Computed values

CaZr4O8 (R-3m) by DFT (PBEsol) => mean atomic volume 15 A^3/atom
Ga6AlSb3As4 (R3m) by PBE+D3 => mean atomic volume 26 A^3/atom